Simulation summary

cubic lanthanum polonide in Fm-3m, cubic was studied in DFT (r2SCAN) (remark: doubtful), where its average volume per atom equals 36.7 Å^3/atom.
Within DFT-PBEsol, LaPd3Ge in Imma is found to have a formation energy per atom of -0.72 eV atom⁻¹.